Within rev-vdW-DF2, the reaction RuCp2* → Ru(Cp)* + (Cp)* on Al-terminated RuAl(100) precovered with 3.1 CH3CH(CH2)CH3 per nm² (1.61 nm² surface supercell) (remark: DFT didn't follow the whole path) is found to have a r(Ru···C) of the scissile bond in the transition structure of 3.01 Å, a ν_imag of the transition state (magnitude, slab frozen) of 67 cm^-1, a q_ads(TS), net Bader charge of -0.35 e and a ΔZPE‡ (forward) of -0.09 eV. Within rev-vdW-DF2, the reaction RuCp2* → Ru(Cp)* + (Cp)* on Ru(10-15) precovered with 8.9 NH per nm² (1.69 nm² surface supercell) is found to have a r(Ru···C) of the scissile bond in the transition structure of 2.61 Å, a ν_imag of the transition state (magnitude, slab frozen) of 78 cm^-1, a q_ads(TS), net Bader charge of -0.47 e and a ΔZPE‡ (forward) of -0.13 eV.